Calculated properties

Ce3Co11B4 (space group P6/mmm, No. 191) / r2SCAN / energy above the convex hull 11 meV/atom / Fermi-level density of states 0.58 per eV per atom / unenhanced Sommerfeld coefficient γ 24.7 mJ/(mol K²)
La2IrCu3Ga4 (space group P-4m2, No. 115), 193Ir Mössbauer spectrum / r2SCAN / Ir Mössbauer ΔEQ -0.31 mm/s / main component Vzz of the EFG tensor at Ir -2.04 ×10²¹ V/m² / iridium electric field gradient (EFG) asymmetry parameter 0.00
FePt3 (space group Pmmn, No. 59) / r²SCAN+SOC / orbital moment μL of Fe for spins parallel to the a axis 0.091 μB / orbital magnetic moment of iron with spins along the b axis 0.084 μB
K2RhBr2Cl4 (space group I4/mmm, No. 139) / r2SCAN / magnon stiffness 542 meV Å² / exchange stiffness A 0.93 pJ/m
Cd4ZnTe5 (space group R3m), electrons / r²SCAN+SOC / maximum power factor divided by relaxation time at room temperature 1.2 ×10¹⁰ W/(m K² s) / maximum power factor divided by relaxation time at 600 K 3.2 ×10¹⁰ W/(m K² s) / maximum power factor divided by relaxation time at 900 K 5.7 ×10¹⁰ W/(m K² s)
IrPd2Pt3 (space group C2/m, No. 12), 193Ir Mössbauer spectrum / r2SCAN / Ir Mössbauer ΔEQ -0.45 mm/s / main component Vzz of the EFG tensor at Ir -2.91 ×10²¹ V/m² / iridium electric field gradient (EFG) asymmetry parameter 0.04
MgRh2IrO6 (space group R3, No. 146) / r2SCAN / root-mean-square displacement of Mg along one axis at 0 K 0.048 angstrom / root-mean-square displacement of Rh along one axis at 0 K 0.029 angstrom / root-mean-square displacement of Ir along one axis at 0 K 0.024 angstrom / root-mean-square displacement of O along one axis at 0 K 0.049 angstrom
CuAuSn6 (space group C2/m) / r2SCAN / main component Vzz of the EFG tensor at Au 8.15 ×10²¹ V/m² / gold electric field gradient (EFG) asymmetry parameter 0.33
VWRhIr (space group I-4m2, No. 119), 193Ir Mössbauer spectrum / r2SCAN / Ir Mössbauer ΔEQ 0.18 mm/s / main component Vzz of the EFG tensor at Ir 1.16 ×10²¹ V/m² / iridium electric field gradient (EFG) asymmetry parameter 0.00
Ba3NpRe2N8 (space group P-3m1) / r2SCAN / net magnetic moment μ 0.00 Bohr magnetons per atom
MnCu4Al (space group Cmmm, No. 65) / r²SCAN+SOC / MCA constant 0.082 MJ/m³ / magnetic anisotropy ΔE 0.038 meV per magnetic atom
ZrMnNi (space group Imma) / r²SCAN+SOC / orbital magnetic moment of zirconium with spins along the b axis -0.025 μB / orbital magnetic moment of manganese with spins along the b axis 0.012 μB / orbital moment μL of Zr for spins parallel to the a axis -0.021 μB / orbital moment μL of Mn for spins parallel to the a axis 0.009 μB / orbital moment μL of Ni for spins parallel to the a axis 0.033 μB
Y2CBi (space group P6_3/mmc, No. 194) / r2SCAN / daylight transmission at 10 nm thickness 31 %
NbVCrFe (space group F-43m, No. 216) / r2SCAN / magnon stiffness 3040 meV Å² / exchange stiffness A 24 pJ/m
La2Au (space group I4/mcm) / r2SCAN / main component Vzz of the EFG tensor at La 12.4 ×10²¹ V/m² / lanthanum electric field gradient (EFG) asymmetry parameter 0.21 / absolute value of the nuclear quadrupole coupling constant of lanthanum 62.0 MHz / highest-frequency La NQR line 13.2 MHz / main component Vzz of the EFG tensor at Au 7.45 ×10²¹ V/m² / gold electric field gradient (EFG) asymmetry parameter 0.00
YInF6 (space group Fm-3m, No. 225), magnesium replacing indium (MgIn), Δμ at the growth limit of lowest defect ΔHf / r²SCAN with HSE06 band edges (remark: further charges may be stable) / ΔHf (EF = E_VBM + Eg/2) 0.21 eV